Calculated properties

1. MgNi2Ga2 (P4/mbm): r²SCAN CIELAB lightness 80, CIELAB red-green coordinate a* -3, CIELAB b* 12, CIE 1976 a,b chroma 12